First-principles data

According to vdW-DF2, Ca₂Zn₃O₅ [R3̄m] (remark: doubtful) has a hole mass (harmonic mean over directions) of 0.998 m_e. According to HSE, Mg₃Zn₃S₂Te₃Se [Cm] has a hole mass (harmonic mean over directions) of 0.529 m_e and an energy of mixing from Mg3Zn3S2Te4 and Mg3Zn3S2Se4 in the Cm structure of 16.47 meV/atom. At the AK13 level, NaLi₂AgI₄ [I4̄2m] (remark: doubtful) shows a hole mass (harmonic mean over directions) of 2.138 m_e. At the GGA-PBEsol level, Sr2Ca2SiGeO8 [C2] (remark: doubtful) shows a hole mass (harmonic mean over directions) of 1.883 m_e.